Calculated properties

- Si nitride Si-N scission by NH<sub>3</sub> (Si(NHSiH<sub>3</sub>)<sub>3</sub>-NH<sub>2</sub> cluster, aqueous phase), 3 added explicit waters, c(etchant) = 1 mol/L, along the associative path: r²SCAN-D4/SMD//B3LYP-D4 (remark: this method missed its lab check; ωB97M-V's Si-N barriers are far below those from measured etch rates) Gibbs energy barrier at 25 °C (largest rise from the reactants or any minimum reached first) 66.9 kJ/mol, log10 of the Eyring rate per bond in s⁻¹ (25 °C, 1 mol/L of etchant) 1.1
- reaction Ru(dmpd)2* → Ru(CH3C(CH)CHC(CH2)CH3)(dmpd)* + H* on Ru(10-15) precovered with 5.9 O per nm², 1.69 nm² cell, dmpd: 2,4-dimethylpentadienyl: rev-vdW-DF2 (remark: this method missed its lab check on clean surfaces' barriers; the layer rearranges into a higher form than its reference, and a lower one may exist; the search may have missed a lower arrangement of the layer) activation barrier from the adsorbed reactant 0.44 eV, energy of the transition state relative to the gas-phase reactant -2.31 eV
- α-cristobalite SiO<sub>2</sub>(101) with a single-silanol density of 4.9 nm⁻², band of the N-C stretch of CH3 bonded to N (mixed with the N-C stretch of CH2 bonded to C and N; the higher in wavenumber of 2 such; one mode per cell) at the reacting site after the step O-H* + Hf(NEtMe)4 → O-Hf(NEtMe)3* + HNEtMe, simulation cell of 1.6 nm²: r²SCAN+rVV10 (remark: not checked against measurements; the product may have lower forms) infrared intensity (per cell, field normal to the surface) 13 km/mol
- CH<sub>3</sub>NH adsorbed on Al-terminated D023-ZrAl<sub>3</sub>(110): r²SCAN+rVV10//rev-vdW-DF2 (remark: the same calculation in rev-vdW-DF2 missed its lab check) formation energy (against CH4(g), NH3(g) and H2(g)) -0.59 eV